Calculated properties

Cu2 Ga3 Sn1 [Cmmm, #65] by PET-OMAD-S (machine-learned potential) => minimum optical phonon frequency ω_min at the Γ point (imaginary modes negative) -55.98 cm⁻¹
V4 W1 [R3̄m, #166], at 4.5 gigapascals by BLYP => mean density of states in a window of roughly ±0.2 eV centred on E_F 1.409 states/eV per atom